Calculated properties

| Crystal | Symmetry | Functional | Theoretical band gap [eV] | observed |
|---|---|---|---|---|
| As2SSe2 | C2/m | PBE0 | 1.5 | As2SSe2 (amorphous): optical gap = 1.94 eV |
| pyroxene-type GaBiO3 | - | GGA-PBEsol | 1.8 | - |